Hf2SiGeO8 (Cmmm) by r2SCAN+rVV10 → directionally averaged hole effective mass (harmonic mean) 1.677 m₀
Ba2CN2H2 (No. 164) by GGA-PBEsol (remark: doubtful: two programs disagree under PBEsol) → directionally averaged hole effective mass (harmonic mean) 1.260 m₀